[HSEsol] NaAuC2 (space group P4/mmm), (110) surface, 7.9 Å film: calculated band gap = 2.44 eV
[HSE06] RuCa4O6 (space group R-3c): calculated band gap = 1.49 eV
[GW (G0W0 from r2SCAN)] SnAl5La3O14 (space group P321): calculated band gap = 6.38 eV
[r2SCAN] Cs2NiBi2 (space group Cmcm): calculated band gap = 0.33 eV
[HSE06] URu2Si2 (space group I4/mmm), (100) surface, 8.2 Å film (remark: not the ground state): calculated band gap = 0.00 eV [observed: bulk URu2Si2 (I4/mmm): band gap = 0 eV (a metal, no gap)]
[HISS] Zr2AuGe2 (space group P4/mbm), (100) surface, 6.8 Å film: calculated band gap = 0.00 eV
[HSE06] (001) AuCsSe2S surface (space group C2/c), film thickness 10.6 Å: calculated band gap = 2.55 eV
[HSE06] (100) Au2Pd6Zr surface (space group C2/m), film thickness 4.2 Å: calculated band gap = 0.00 eV